Calculated properties

[DFT-HSE06] Zn2PtO4 in Cm: calculated least direct gap = 3.12 eV
[DFT-HSE06] CsGaSe₂O₈ in R3̄, #148: calculated least direct gap = 5.52 eV